clean α-Al$_2$O$_3$(0001) slab, surface Al atom (bonded to 3 O, and to O of the adsorbate; 0.3 Å above the adsorbate-free surface's top heavy atom) beside intact adsorbed COS, coverage = 0.73/nm2 by r2SCAN+rVV10 => d$_{min}$(Al–O) 1.72 Å, longest Al-O bond distance 1.74 Å, r(Al_surf–O_ads) 1.95 Å
O(2×2)/Ru(0001) surface with hcp-site O at 1/4 ML coverage, Cl atom (bonded to W, and to 2 Ru of the surface) of intact adsorbed WOCl4, coverage = 0.99/nm2 by r2SCAN on r2SCAN+rVV10 geometries (remark: at best metastable, as a reacted form is lower) => net Bader charge of the chlorine atom in the ground state -0.44 e, Cl Bader charge (core-hole state, incl. hole charge) -0.01 e, Bader electron gain ΔN of the adsorbate in response to core ionization (overestimates the transferred charge) 0.67
amorphous In-Ga-Zn oxide (In:Ga:Zn = 1:2:1), O atom (bonded to 2 Ga and 1 Zn; 3.44 Å from the defect) at interstitial H (charge -1; as a hydroxyl; nearest metals Zn at 2.5 Å, Zn at 2.5 Å, Ga at 2.6 Å, Ga at 2.6 Å and Ga at 2.9 Å) by r2SCAN (remark: such values missed their lab check; a learned potential made the glass; metals trap two of the electrons, and in HSE06 such forms are almost never as stable as charge +1; includes a lasting rearrangement of the glass; the sign means little, as η is near 1) => nuclear quadrupole coupling constant C_Q of ¹⁷O -4.51 MHz, asymmetry η$_Q$ of the quadrupole coupling tensor 0.90
GaP, S–vacancy complex (S$_\text{P}$–V$_\text{Ga}$), lowest formation energy configuration for each q by r2SCAN (remark: the spin is unsure; not checked against measurements) => relaxation volume of the defect with charge 0 -8.1 Å³, slope of the defect formation energy versus biaxial strain in the (001) plane (tensile positive) for charge state 0 51 meV/%, lowest slope of formation energy vs. tensile strain among defect orientations, uniaxial stress along [110], charge 0 -2 meV/%, maximum ∂E$_{form}$/∂ε over orientations, uniaxial tension along [110] with lateral relaxation, charge state 0 52 meV/%
amorphous In-Ga-Zn-O (In:Ga:Zn = 1:3:6), In atom (bonded to 6 O; 2.99 Å from the defect) at interstitial H (charge +1; as a hydroxyl; nearest metals Zn at 2.3 Å, Zn at 2.4 Å, Zn at 2.5 Å, Zn at 2.6 Å and In at 2.8 Å) by r2SCAN (remark: such values missed their lab check, which had only other elements; a learned potential made the glass; includes a lasting rearrangement of the glass) => C_Q(¹¹⁵In) 187 MHz, asymmetry η$_Q$ of the quadrupole coupling tensor 0.43
monoclinic ZrO2 [P21/c], Y on Zr's site, charge +1, spin 1, about C1 symmetry, nucleus: O with 2 Zr at 2.12 to 2.14 Å, 1 O at 2.26 Å and 1 Y at 2.26 Å, 2.65 Å from the atom with the most spin by HSE06 (remark: a lower, rearranged state exists) => spin-up minus spin-down p occupation in the atom's PAW sphere 0.394 electrons
hydroxylated monoclinic HfO2(-111), with 2.3 terminal OH and 2.3 bridging OH per nm², then modified (OH replaced by F: 4.6 per nm²), recoil ejection of HfF from the surface, kick along the outward normal to the group HfF as a whole with ligands that it shared with its neighbours, which has 5 Hf-O, 1 Hf-F and 1 F-Hf bonds to the surface and whose Hf lies 1.19 Å below the highest atom, 1.31 nm² cell at 0 K by r2SCAN => average net atomic charge (Bader) per F atom bonded to it before the recoil is applied -0.77 e, average net atomic charge (Bader) per Hf atom bonded to it before the recoil is applied 2.66 e, average net atomic charge (Bader) per O atom bonded to it before the recoil is applied -1.30 e
bond-breaking step MoO$_2$F$_2$* → MoOF$_2$* + oxygen adatom on molybdenum (110) with a preadsorbed NH density of 10.7 nm⁻², supercell area of 1.12 nm² by rev-vdW-DF2 (remark: this method missed its lab check on clean surfaces' barriers; the layer rearranges into a higher form than its reference, and a lower one may exist; the barrier may be too high, as the path starts above the reactants' lowest state; the saddle has no imaginary mode on a rigid slab; the saddle is mainly another motion than the bond's breaking) => forward barrier E$_a$,fwd, referenced to the adsorbed reactant 0.75 eV
a-SiOCN (11 at.% H, Si$_{40}$O$_{40}$N$_{18}$C$_{10}$H$_{14}$ supercell), reaction Si-N + HBr → Si-Br + H-N of one molecule with one Si-N bond, one typical 1.73 Å Si–N bond, bonded neighbours: 3 O and 1 N for the target Si, 3 Si for the outgoing N, whose back-bonds lie at 115° and 122° to the bond by PBE0-D3(BJ) on r2SCAN+rVV10 geometries (remark: the same calculation in r2SCAN+rVV10 missed its lab check on reaction energies; the glass is a bond-switching model) => ΔE$_r$ with respect to the isolated gas molecule and the empty glass host (exothermic if < 0) 0.50 eV
ferroelectric orthorhombic (Pca2_1) ZrO$_2$ with 3.12% uncompensated oxygen vacancies (per O site), coherent with the polar phase's (001) plane at -2% biaxial strain, in its own energetically preferred orientation, Zr$_{32}$O$_{62}$ simulation cell by HSE06 on r2SCAN+rVV10 geometries (remark: not checked against measurements) => highest occupied level relative to that of the polar Pca2_1 film, aligned at the anions 0.02 eV, ΔE$_C$ relative to the polar Pca21 film (aligned at the anions) -0.07 eV
trigonal ZrS$_2$ [P$\bar{3}$m1, no. 164], 1T, (0001)[$\bar{1}$100] shear deformation, relaxed-stress conditions for all other components by r2SCAN+rVV10 (remark: the indices depend on the axes' setting, which may be turned 180° about c from the usual one) => Cauchy shear stress at 17.5% shear strain 0.79 GPa
amorphous In-Ga-Zn-O (In:Ga:Zn = 2:3:1), In atom (neighbours O at 2.05, 2.06, 2.14, 2.24, 2.48 and 2.55 Å; nearest metal Ga at 3.05 Å; 2.73 Å from the defect) at interstitial H (charge +1; as a hydroxyl; nearest metals Zn at 2.3 Å, Ga at 2.6 Å, In at 2.6 Å, In at 2.7 Å and Ga at 2.9 Å) by r2SCAN (remark: such values missed their lab check, which had only other elements; a learned potential made the glass) => C_Q(¹¹⁵In) 179 MHz, asymmetry η$_Q$ of the quadrupole coupling tensor 0.66
MgZnO2 (Pmc21) with In on 12.5% of the Zn sites (2.6×10²¹ cm⁻³), ordered alloy, periodic array of neutral dopants, at the undoped r2SCAN lattice, no spin-orbit coupling by LAK on r2SCAN geometries (remark: the same calculation in HSE06 missed its lab check) => calculated bandgap shift upon doping, measured between the host-like band edges -0.277 eV
cubic Ge [Fd$\bar{3}$m, no. 227], interstitial Cr at the coherent twin boundary on (111), charge state +1 by PBEsol on rescaled r2SCAN geometries (VASP) (remark: not checked against measurements) => segregation energy for the most stable site in the planar fault, with negative values meaning binding -0.004 eV
Cu [Fm$\bar{3}$m, no. 225], ordered alloy with Pd on 1 of 16 Cu sites, Cu$_{15}$Pd (neutral, Im-3m), loaded in tension along [110] with the transverse and shear stresses relaxed by RPBE (remark: not checked against measurements; earlier instabilities weren't tested) => ideal tensile strength (ITS, first local maximum in true stress) 4.38 GPa, critical engineering strain ε$_c$ at peak tensile stress 7.5 %
cyclo[C(CH3)(SiH3)CHCHCHCH] adsorbed on Si-terminated ZrSi2(021) (axes c < a < b) by rev-vdW-DF2 => ΔZPE of adsorption -0.05 eV, sum of net atomic Bader charges over the adsorbate -1.54 e, Δφ on adsorption at 0.92 nm² per adsorbate -0.66 eV, highest harmonic wavenumber of the adsorbate 3102 cm⁻¹
a Ga vacancy near the interface of HfO2 on GaN(0001), 1.6 Å into the GaN from interface 2, the N face, (000-1), of GaN against HfO2, at a site bonded to 4 N by HISS (remark: one site in one model; a metastable level in HSE06; includes a wider rearrangement of the stack; not converged with the cell's size; the same calculation in HSE06 missed its lab check) => (+3/+2) charge transition level above the VBM of GaN 1.15 eV, (0/-3) charge transition level above the VBM of GaN 2.90 eV, (-1/-2) charge transition level above the VBM of GaN 3.98 eV, (-2/-3) charge transition level above the VBM of GaN 1.95 eV
AlN(0001) surface with three F atoms per four surface Al atoms, surface Al atom (bonded to 3 N, and to O of the adsorbate; 1.9 Å below the adsorbate-free surface's top heavy atom; one of 2 alike) beside intact adsorbed acetic acid, coverage = 1.00/nm2 by r2SCAN on r2SCAN+rVV10 geometries (remark: the slab has an unscreened polarization field; a bond of the surface opens) => net Bader charge of the aluminum atom in the ground state 2.41 e, Al Bader charge (core-hole state, incl. hole charge) 2.73 e, spread of initial-state Al 2p3/2 binding-energy shifts over like sites (maximum minus minimum) 0.15 eV
monolayer HfS2 on a polar monolayer of CuInP2S6, √3×√3 on 1×1 cells, rotated by 30°, the polar layer strained to fit, the polar layer's dipole away from HfS2, which lies on its side without the Cu by rev-vdW-DF2 (remark: not checked against measurements; this method probably binds layers somewhat too strongly) => interlayer binding energy E$_b$ 17.32 meV/Å^2
bare Rh(111), Cl atom (bonded to Mo, and to Rh of the surface; one of 2 alike) of intact adsorbed MoCl5, coverage 1.01 per nm² by r2SCAN+rVV10 (remark: includes a rearrangement of the slab) => length of the Cl–Mo bond 2.40 Å, distance from adsorbate Cl to the bonded surface Rh atom 2.36 Å, height above the topmost non-hydrogen atom of the adsorbate-free surface 2.5 Å
added Ir atom in a-La$_2$Hf$_2$O$_7$, q = 0, cell-to-cell mean by r2SCAN (remark: a learned potential made the glass) => Bader atomic charge of Ir at the TS of the hop -0.03 e, total magnetic moment at the transition state of migration 1 μ_B, distance from Ir to its nearest atom at the transition state of migration 1.98 Å, network deformation energy of the glass in the activated state of the diffusion hop 2.59 eV
(V_O + H) near the interface of amorphous SiO$_2$ with overlying monoclinic HfO$_2$(001), in the amorphous SiO$_2$, 6.2 Å away from interface 1 by HSE06 (remark: one site in one model) => net spin polarization N↑ − N↓ in charge state 0 1 μ_B, nearest-neighbor distance of the H atom, to Si, charge state 0 1.449 Å, net atomic charge on the H atom from IAO population analysis, charge state 0 -0.18 e, max. Hirshfeld spin per atom (Si, q = 0) 0.61 μ_B
indium gallium oxide (amorphous, 2 In per 1 Ga), O atom (bonded to 2 In and 1 Ga; 2.57 Å from the defect) at interstitial H (charge -1; as H on metal; nearest metals In at 1.9 Å, In at 1.9 Å, Ga at 2.6 Å, In at 3.2 Å and Ga at 3.3 Å) by r2SCAN (remark: such values missed their lab check; a learned potential made the glass; usually not the lowest form at this charge; includes a lasting rearrangement of the glass) => nuclear quadrupole coupling constant C_Q of ¹⁷O 5.16 MHz, asymmetry η$_Q$ of the quadrupole coupling tensor 0.45
uncoated beta-Ga$_2$O$_3$(010), ordered monolayer of the carboxylic acid C19H38O2 (R-COOH → RCOO* + H*, R = octadecyl, H* on a surface anion), molecular coverage 1.46 nm⁻², 1 per periodic cell by rev-vdW-DF2 => N$_{gauche}$ in the tails 0 per cell, mean count of surface attachment bonds 2 per molecule, average O–Ga bond length (molecule–surface) 1.94 Å